Q: What does LDA give for the CaMgS2 (10-10) surface (R-3m, #166) (6.7 Å thick film)?
A: The E_vac − E_CBM is 3.26 eV.

Task: estimate the BLYP result for the α-quartz silicon dioxide (0001) surface (P3121, #152) (9.2 Å thick film).
Answer: E_vac − E_CBM 4.73 eV
Experiment gives SiO2 (phase not stated) an electron affinity of 0.9 eV.

Task: estimate the HSE06@PBE result for the In2GaAl2P5 (010) surface (Cm, #8) (6.0 Å thick film).
Answer: E_vac − E_CBM 4.66 eV

Q: What does GGA-PBE give for a film, in (010) orientation, of tantala (thickness: approx. 13 Å)?
A: The E_vac − E_CBM is 4.65 eV.